Within PBE+U, tetragonal NaCuO in P4/mmm is found to have a mean electron effective mass of 0.47 m_e.
orthorhombic Pb2ZrTiO6 (PZT 50/50) in Imm2 was studied in PBE (remark: doubtful: the cell's symmetry or starting geometry may have kept it from a lower structure), where its mean electron effective mass equals 0.85 m_e.
rhombohedral Y2CdP2Br2 in R3m was studied in LDA (remark: doubtful: the gap is so narrow that the bands may be inverted), where its mean electron effective mass equals 0.17 m_e.
HfSi3C4 in P3m1 was studied in r²SCAN+rVV10 (remark: doubtful), where its mean electron effective mass equals 0.81 m_e.
Within PBEsol, trigonal BaCd2P2 in P-3m1 (+1% biaxial strain in the (11-20) plane) is found to have a mean electron effective mass of 0.07 m_e.
Within r2SCAN, trigonal VBr2 (vanadium(II) bromide) in P-3m1 (on the lattice of VI2) is found to have a mean electron effective mass of 1.33 m_e.
orthorhombic AlBN2 in Pmm2 was studied in r2SCAN, where its mean electron effective mass equals 0.48 m_e.
Within PBE, trigonal In6GaAlN8 in P3m1 is found to have a mean electron effective mass of 0.05 m_e.
orthorhombic Sb2Se3 (antimony selenide) in Pnma was studied in r²SCAN+D3(BJ), where its mean electron effective mass equals 0.18 m_e. In experiments on Sb2Se3 (Pnma), the electron mass is 2.2 m_e.
Within SCAN, rhombohedral AgCrSSe in R3m is found to have a mean electron effective mass of 0.45 m_e.
Within PBEsol, tetragonal CaSrSn2O6 in P4/mmm (at 1.5 GPa) is found to have a mean electron effective mass of 0.22 m_e.
rhombohedral GeZnO2 in R-3m was studied in r²SCAN+rVV10, where its mean electron effective mass equals 0.39 m_e.
rhombohedral InGaZnO4 (IGZO) in R3m (-1.5% biaxial strain in the (0001) plane) was studied in PBE+D3(BJ), where its mean electron effective mass equals 0.18 m_e. When unstrained InGaZnO4 (amorphous) is measured, the electron mass is 0.34 m_e.
Within PBE+D3(BJ), monoclinic TaVSe5 in Pm (-1% biaxial strain in the (001) plane) (remark: doubtful: the gap is so narrow that the bands may be inverted) is found to have a mean electron effective mass of 1.50 m_e.
HfZrTi2O8 in C2/m was studied in vdW-DF2, where its mean electron effective mass equals 1.21 m_e.
monoclinic YSc2AlN4 in Pm was studied in PBE, where its mean electron effective mass equals 0.72 m_e.
Within r2SCAN, tetragonal ordered Cd0.5Hg0.5Br2 in P-4m2 is found to have a mean electron effective mass of 0.32 m_e.
cubic VCoSi in F-43m was studied in vdW-DF2, where its mean electron effective mass equals 0.34 m_e.
Within SCAN, SrPbZrTiO6 in Pmm2 (+1.5% uniaxial strain along [001]) (remark: doubtful) is found to have a mean electron effective mass of 0.91 m_e.
Within PBEsol, rhombohedral GaAlB3N5 in R3m (+1.5% biaxial strain in the (11-20) plane, other dimensions held) (remark: doubtful) is found to have a mean electron effective mass of 0.45 m_e.
orthorhombic perovskite barium metaplumbate (+0.5% uniaxial strain along [100]) was studied in r2SCAN, where its mean electron effective mass equals 0.55 m_e.
Within PBE, w-boron nitride in P63mc (+2.4% uniaxial strain along [1-100]) is found to have a mean electron effective mass of 0.42 m_e.
Within PBE, trigonal ordered GaP0.25As0.75 in P3m1 (at 3 GPa) is found to have a mean electron effective mass of 0.09 m_e. Experimentally, GaP0.25As0.75 (alloy, F-43m) has an electron mass of 0.15 m_e (5.7e+18 carriers per cm³, 300 K, n-type, reflectivity and Faraday rotation).
Within r2SCAN, orthorhombic RbOH (rubidium hydroxide) in Cmcm (+3% shear strain between [010] and [001]) is found to have a mean electron effective mass of 0.45 m_e.
Within PBE, tetragonal BaCaMoWO8 in I-4 is found to have a mean electron effective mass of 2.32 m_e.
Within rSCAN, hexagonal MoWS2Se2 in P-6m2 is found to have a mean electron effective mass of 0.62 m_e.
In3AlGa2P6 in P31m (-1% biaxial strain in the (0001) plane) was studied in PBEsol, where its mean electron effective mass equals 0.12 m_e.
Within PBEsol, monoclinic Ba2LaAg5S6 in C2/m (-2.4% biaxial strain in the (001) plane) is found to have a mean electron effective mass of 0.53 m_e.
Within PBEsol, tetragonal BaSrHf2O6 in P4/mmm (-2.4% uniaxial strain along [001]) is found to have a mean electron effective mass of 0.45 m_e.
Within optB86b-vdW, hexagonal diamond silicon (+4.5% biaxial strain in the (0001) plane) (remark: doubtful: the gap is so narrow that the bands may be inverted) is found to have a mean electron effective mass of 0.14 m_e. In the lab, unstrained Si (phase not stated) shows an electron mass of 0.19 m_e (smallest effective mass).
tetragonal ZnSn4S5 in I4/mmm was studied in PBE (remark: doubtful: the gap is so narrow that the bands may be inverted), where its mean electron effective mass equals 0.29 m_e.
delafossite CuGaO2 in R-3m was studied in WC, where its mean electron effective mass equals 0.45 m_e.